Q: What does PBEsol on HSE06 geometries give for Au on Si's site next to C on Si's site in diamond cubic Si [Fd-3m] (charge 0, spin 1/2, about Cs symmetry, nucleus: Si with 4 Si at 2.36 Å, 3.87 Å from the atom with the most spin)?
A: The net spin on the atom (in its Voronoi cell) is 0.022 electrons.